NiSeO3 (Pnma): theory against experiment

Néel temperature. Calculations give 59 K with r2SCAN+U. Measurements give 98 K (orthorhombic perovskite) and 104 K (distorted perovskite, neutron powder diffraction).